DFT results

orthorhombic Ge2CO6 [C222] / GGA-PBEsol (remark: without LO-TO splitting) / highest optical phonon frequency at Γ: 1147 cm^-1
orthorhombic ScBN2 [Pmn21] / MACE-MPA-0+D3(BJ) (machine-learned potential) (remark: without LO-TO splitting) / highest optical phonon frequency at Γ: 1036 cm^-1
hexagonal Zr5CuPb3 [P63/mcm], at 1 GPa / MACE-MPA-0 (machine-learned potential) (remark: without LO-TO splitting) / highest optical phonon frequency at Γ: 206 cm^-1
Sc2BN3 [P-3m1] / GGA-PBEsol (remark: without LO-TO splitting) / highest optical phonon frequency at Γ: 744 cm^-1